DFT results

1. Sn3Pb3Ge6Si8 (Pm, No. 6): GGA-PBEsol (remark: doubtful: it includes the strain energy of another functional's geometry) enthalpy of mixing ΔH_mix from the Cm end members Sn3Ge3Si4 and Pb3Ge3Si4 1.452 meV/atom